First-principles data

- the aqueous oxidation of the Si-H bond of SiH2(GeH3)-H (a cluster model of SiGe) by ClO⁻, 3 further explicit waters, etchant at 1 mol/L, multistep oxidation: LC-ωPBE-D3(BJ)/SMD//B3LYP-D4 (remark: this method missed its lab check; the change with temperature is unreliable; only the oxidant's O transfer was searched, and its Cl transfer may be much faster) log₁₀(k_TST/s⁻¹) per bond (80 °C, [etchant] = 1 M) -6.1
- AlCl3F(ads) → AlCl3(ads) + F(ads) on Al-terminated D023-ZrAl3(110): rev-vdW-DF2 r(Al···F) of the scissile bond in the transition structure 2.71 Å, transition-state imaginary-mode wavenumber with immobile slab atoms, sign dropped 63 1/cm, Bader charge on the adsorbate in the transition state (net) -2.15 e, ZPE(TS) − ZPE(reactant state) -0.01 eV
- amorphous mixed oxide of indium, gallium and zinc in the atomic proportions 2:3:1, O atom (bonded to 2 In and 1 Ga at 2.00 to 2.09 Å), melt-quench model no. 8, without defects: r2SCAN with semicore states (remark: such values missed their lab check; a learned potential made the glass) ¹⁷O quadrupole coupling constant (C_Q) 3.44 MHz
- InAlP2 in the P-4m2 structure with 3.12% substitution of Al by Si (3.4×10²⁰ cm⁻³), non-SOC calculation, ordered alloy host at its undoped r2SCAN lattice constants, periodic neutral impurity array: r2SCAN (remark: the same calculation in HSE06 missed its lab check) theoretical change in Eg with doping (host-like valence edge to host-like conduction edge) -0.027 eV
- anatase TiO2(101), fluorinated, with 5.2 terminal F and 5.2 bridging F nm⁻², etch step *TiF + *O + HF(g) + H2O(g) → *TiF-F + *O-H + H2O(g), where F is shared with Ti (HF splitting its H-F bond over TiF and O, with H2O as the proton's relay), at a site with one Ti that starts bonded to O at 1.86, O at 1.93, O at 1.93, O at 1.96, O at 2.00 and F at 1.98 Å, 1.16 nm² cell: r2SCAN+rVV10 (remark: the saddle covers only a later part of the step; charges from the smooth valence density) QTAIM charge of the reacting Ti atom in the transition state 2.37 e, QTAIM charge of the reacting F atom in the transition state -0.70 e
- H-covered 2×2 AlN(0001) with adsorbed N adatoms, reaction GeH4(g) + H* → GeH3* + H2(g) (exchange with a surface group; the molecule's H atom bonds to the surface group's H atom, and the rest of the molecule stays on the surface) at a surface N adatom, cell cross-section 1.00 nm² parallel to the surface: transition-state theory on r2SCAN+rVV10 (remark: not checked against measurements) log rate (base 10, s⁻¹ per free site) with the gas at 1 Torr as the initial state, at 1100 °C -6.4, log rate (base 10, s⁻¹ per free site) with the gas at 1 Torr as the initial state, at 1350 °C -4.8, log rate (base 10, s⁻¹ per free site) with the gas at 1 Torr as the initial state, at 1600 °C -3.7
- Ta2AlC (tantalum aluminum carbide) (P63/mmc), V_Al–N complex, N coordinated by 3 Al and 2 Ta, vacancy formation energy included, N referenced to N2 gas and removed Al to elemental Al: r2SCAN+rVV10 on rescaled r2SCAN geometries (remark: not checked against measurements; a site further from the vacancy may bind it more) energy of solution ΔE_sol (ZPE not included) 1.40 eV, solution energy with zero-point vibrational energy (ZPVE) evaluated at the r2SCAN level 1.43 eV
- one additional H atom incorporated in an amorphous TaC matrix, not ZPE-corrected, lowest-energy site of one cell, surrounding Ta atoms at 1.93, 2.00 and 2.05 Å: RPBE on rescaled r2SCAN geometries (remark: not checked against measurements; a learned potential made the glass) dissolution energy per atom from gaseous H2 at the most stable site -0.19 eV